Simulation summary

Q: What does r2SCAN-L give for NiAs-type aluminum arsenide?
A: The density of states within about 0.2 eV of the Fermi level is 0.190 states/eV per atom and the mean Fermi velocity is 6.511 10⁵ m/s.

Q: What does DFT (LDA) give for Au₂Pd₇ (P3̄1m)?
A: The density of states within about 0.2 eV of the Fermi level is 1.553 states/eV per atom.

Q: What does hybrid DFT (HSE06) give for La4GeSi3 (Pmm2) (+1.5% biaxial strain in the (001) plane)?
A: The density of states within about 0.2 eV of the Fermi level is 0.664 states/eV per atom, the energy relative to the unstrained cell is 5.766 meV/atom and the mean in-plane stress, positive in tension is 2.378 GPa.

Q: What does DFT (PBEsol) give for 1T-palladium ditelluride (+3% biaxial strain parallel to (101̄0))?
A: The density of states within about 0.2 eV of the Fermi level is 0.513 states/eV per atom, the mean Fermi velocity is 6.250 10⁵ m/s, the energy relative to the unstrained cell is 12.03 meV/atom and the mean in-plane stress, positive in tension is 2.728 GPa.

Q: What does TM give for Ni2CoCuIn2 (P3m1) (+3% biaxial strain in the (0001) plane, other dimensions held)?
A: The density of states within about 0.2 eV of the Fermi level is 0.553 states/eV per atom, the spin polarisation near the Fermi level is -16.21 % and the largest spin moment on one atom is 1.268 μB.

Q: What does DFT (r2SCAN) give for Ir₂FeHf₃ (P4/mmm) (+2.4% biaxial strain parallel to (001)) (remark: doubtful)?
A: The density of states within about 0.2 eV of the Fermi level is 0.634 states/eV per atom.

Task: estimate the BLYP result for Zr2TiCN2 (P3m1) (+2.4% shear strain between [0001] and [1-100]).
Answer: density of states within about 0.2 eV of the Fermi level 0.337 states/eV per atom

Task: estimate the r2SCAN+rVV10 result for PtZr₆Se₂ (P6̄2m).
Answer: density of states within about 0.2 eV of the Fermi level 0.449 states/eV per atom